Compound, Symmetry, Method, Remark, Result
MgCu2SiSe4, I-42m, HISS, -, computed smallest direct gap 2.617 eV; hole effective mass (harmonic mean over directions) 0.460 m_0
Li2MgGeSe2S2, C2, GAM, doubtful: it includes the strain energy of another functional's geometry, ΔE_mix vs. I-4 Li2MgGeS4 and I-4 Li2MgGeSe4 7.737 meV atom⁻¹